Computed values

| Formula | Symmetry | Method | Atomic volume [Å³/atom] |
|---|---|---|---|
| Hf3Ni2IrCu3Al3 | Imm2 | PBEsol | 14.4 |